Simulation summary

Crystal, Space group, Theory, Result
Fe4CoPd5, #123, DFT-r2SCAN, density of states within about 0.2 eV of the Fermi level 0.635 states/eV per atom; spin polarisation near the Fermi level -59.58 %; largest spin moment on one atom 3.210 μB
PbSi3C2Ge2, P3m1, DFT-r2SCAN, density of states within about 0.2 eV of the Fermi level 0.187 states/eV per atom